1. ZrNb2N3 (P-3m1): GGA-PBEsol enthalpy of formation -1.47 eV per atom
2. Rb2CoF5 (C2/m, No. 12): PBE+U enthalpy of formation -2.70 eV per atom
3. ZrSiC2 (P3m1, No. 156): GGA-PBE (remark: doubtful: it includes the strain energy of another functional's geometry) enthalpy of formation -0.06 eV per atom
4. Sr2ZrTiO6 (I4/m): LDA (remark: doubtful: it includes the strain energy of another functional's geometry) enthalpy of formation -3.63 eV per atom
5. Ge2Sb2Se5 (Cm, No. 8): r²SCAN enthalpy of formation -0.19 eV per atom
6. ordered TiS0.25Se1.5Te0.25 (P3m1, No. 156): PET-MAD-S 1.6 (machine-learned potential) (remark: doubtful: it includes the strain energy of another functional's geometry) enthalpy of formation -1.25 eV per atom
7. NbW3Se8 (Pmm2, No. 25): PBE+D3(BJ) enthalpy of formation -0.62 eV per atom
8. CaCdZn4O6 (Cm, No. 8): LDA (remark: doubtful: it includes the strain energy of another functional's geometry) enthalpy of formation -1.72 eV per atom